Computed values

Calculations on Hf$_2$WRu$_5$B$_2$ (space group P4/mbm) with r²SCAN yield a calculated band gap of 0.00 eV.
Calculations on Hg(SeH)Br (space group Cm) with HSE yield a calculated band gap of 2.10 eV.
With r²SCAN, we obtain for CaCo$_4$B (space group P6/mmm) a calculated band gap of 0.00 eV.
With HSE, we obtain for Na$_5$PS$_4$Cl$_2$ (space group Amm2) a calculated band gap of 3.92 eV.
Calculations on Li$_3$GdSb$_2$ (space group P$\bar{3}$m1) with r²SCAN yield a calculated band gap of 0.20 eV.
Calculations on Ca$_2$TaPt$_4$Ga$_3$ (space group P$\bar{4}$m2) with r²SCAN yield a calculated band gap of 0.00 eV.
Calculations on CsLiPuCl4 (space group P21/m) with HSE yield a calculated band gap of 1.30 eV.
Calculations on Li$_2$AgNiCl$_6$ (space group P1) with HSE yield a calculated band gap of 1.31 eV.
Calculations on MgMnTi$_2$O$_6$ (space group R3) with HSE yield a calculated band gap of 3.51 eV.
With HSE, we obtain for KNpO$_3$ (space group Pnma) a calculated band gap of 2.72 eV.
With HSE, we obtain for BaTh(PO4)2 (space group C2, #5) a calculated band gap of 7.15 eV.
Calculations on Ca2Pt4Sn3 (space group Cmce) with HSE yield a calculated band gap of 0.00 eV.
With HSE, we obtain for Rb$_2$LaGaO$_4$ (space group I$\bar{4}$) a calculated band gap of 4.50 eV.
Calculations on SrLaCoFeO6 (space group Cm) with r2SCAN+U yield a calculated band gap of 0.18 eV.
With r2SCAN+rVV10, we obtain for TlCdVO$_4$ (space group P2$_1$/m) a calculated band gap of 3.07 eV.
With HSE, we obtain for BaLaZnRuO$_6$ (space group P1) a calculated band gap of 2.65 eV.
Calculations on FrPu$_2$Cl$_7$ (space group Cmmm) with HSE yield a calculated band gap of 3.49 eV.
Calculations on Na$_2$Mn$_2$VSe$_4$ (space group C2/m) with r²SCAN yield a calculated band gap of 1.47 eV.
With HSE, we obtain for Cd$_2$Ga$_3$CrO$_8$ (space group R$\bar{3}$m) a calculated band gap of 3.27 eV.
Calculations on PuTiCl$_6$ (space group C2/m) with HSE yield a calculated band gap of 2.48 eV.
With HSE, we obtain for Tl$_3$Cu$_2$Br$_2$Cl$_5$ (space group I4/mmm) a calculated band gap of 0.22 eV.
With HSE, we obtain for Ag$_4$Br$_3$Cl$_2$ (space group C2/c) a calculated band gap of 0.00 eV.
With HSE, we obtain for KNaGeF$_6$ (space group Pnma) a calculated band gap of 8.63 eV.
With r²SCAN, we obtain for Mg$_3$PuZr$_2$N$_6$ (space group C2/m) a calculated band gap of 0.69 eV.
Calculations on CrFe8 (space group I4/mmm) with r²SCAN yield a calculated band gap of 0.00 eV.
With r2SCAN+rVV10, we obtain for C16H18O3 (space group P21) a calculated band gap of 2.54 eV.
With HSE, we obtain for CaMg$_2$Ag$_2$Sn$_2$ (space group R$\bar{3}$m) a calculated band gap of 0.00 eV.
Calculations on ordered Rb$_{0.5}$Li$_{0.5}$FeI$_4$ (space group P$\bar{3}$) with HSE yield a calculated band gap of 2.22 eV.
Calculations on K$_2$PtNp$_3$O$_{12}$ (space group R$\bar{3}$m) with r2SCAN+U yield a calculated band gap of 1.50 eV.
With HSE, we obtain for Y$_4$MnS$_7$ (space group Cm) a calculated band gap of 1.82 eV.
With HSE, we obtain for Nb2NiSe4S2 (space group C2/m) a calculated band gap of 0.00 eV.
With HSE, we obtain for Ba$_2$TiRuO$_6$ (space group Fm$\bar{3}$m) a calculated band gap of 0.45 eV.